First-principles data

* Ca3N3W (P63/m): PET-MAD-S 1.6 (machine-learned potential) lowest zone-centre optic mode frequency (negative when imaginary) 86.27 1/cm
* AlO4W(110) surface (C2/m), 14.5 Å thick layer: DFT-PBEsol VBM depth below vacuum 5.42 eV
* AuCaGa(001) surface (C2/m), 10.7 Å thick layer: SCAN+rVV10 (remark: doubtful: it includes the strain energy of another functional's geometry) E_surf 0.76 J m-2
* BaLa2PdO5 (P4/mbm), Cl substituting for O (6-fold site), 1 in 20: r2SCAN+D3(BJ)-ATM total spin magnetic moment of the cell 1 μB, max. atomic spin moment m_s 0.639 μB